Computed values

At the HSE06 level, the Ti-H pair (Ti_Mg–H_i) in MgO (charge -1, spin 1, about C3v symmetry, nucleus: Mg with 1 H at 1.79 Å and 6 O at 2.12 to 2.24 Å, 2.84 Å from the atom with the most spin, mean of 3 alike) (remark: the isotropic part lacks core polarization) shows a principal ²⁵Mg hyperfine value (smallest in size) of 0.00 MHz, a principal ²⁵Mg hyperfine value (middle in size) of 0.05 MHz and a principal ²⁵Mg hyperfine value (largest in size) of -0.88 MHz.
At the HSE06 level, Mg on Al's site next to Y on Al's site in α-Al2O3 (space group R-3c) (charge +2, spin 3/2, about C1 symmetry, nucleus: Mg with 5 O at 1.89 to 2.41 Å, part of the defect, 2.52 Å from the atom with the most spin) (remark: the isotropic part lacks core polarization) shows a principal ²⁵Mg hyperfine value (smallest in size) of 1.43 MHz, a principal ²⁵Mg hyperfine value (middle in size) of 1.58 MHz and a principal ²⁵Mg hyperfine value (largest in size) of 1.63 MHz.
At the HSE06 level, Mg on Al's site next to Y on Al's site in wurtzite AlN (space group P63mc) (charge 0, spin 1/2, about Cs symmetry, nucleus: Mg with 4 N at 1.98 to 2.12 Å, part of the defect, 2.12 Å from the atom with the most spin) (remark: the isotropic part lacks core polarization) shows a principal ²⁵Mg hyperfine value (smallest in size) of 3.10 MHz, a principal ²⁵Mg hyperfine value (middle in size) of 4.64 MHz and a principal ²⁵Mg hyperfine value (largest in size) of 4.66 MHz.